First-principles data

crystal, system, theory, remark, "stable defect charge at EF − EV = 0, with EV that of a-La2O3 [e]", stable charge state with the Fermi level at the conduction band minimum of a-La2O3 [e]
interstitial O near the interface of amorphous La2O3 on amorphous SiO2, "2.0 Å into the amorphous SiO2 from interface 1, bonded to 1 La + 1 O + 1 Si at charge 0, bonded to 2 Si at charge -2", HISS, one site in one model; shallow levels aren't counted; includes a wider rearrangement of the stack, 0.00, -2